Calculated properties

compound, method, remark, 0 K thermochemical threshold energy [eV]
gas-phase ion-pair dissociation e⁻ + CoBr₃ → CoBr₂⁺ + Br⁻ + e⁻, B2GP-PLYP-D3(BJ)//ωB97X-D3(BJ), not checked against measurements; a ground state's spin is unsure, 8.11
gas-phase dissociative electron attachment e⁻ + Ti(CF3)(OMe)3 → Ti(CF3)(OMe)2 + OCH3⁻, B2GP-PLYP-D3(BJ)//ωB97X-D3(BJ), not checked against measurements, 2.82